First-principles data

r2SCAN with independent particles and HSE06's gap, where absorption reaches 1 per μm predicts that HfW2O8 (space group C2/c) (gap: HSE06, wavelength: 589, thickness: 500) has an absorption onset (α = 1 μm⁻¹) of 5.30 eV.
r2SCAN with independent particles and HSE06's gap, where absorption reaches 1 per μm gives delafossite copper indium oxide (gap: HSE06, wavelength: 589, thickness: 500) (remark: by direct transitions alone, 1.40 eV above the indirect gap) an absorption onset (α = 1 μm⁻¹) of 3.08 eV.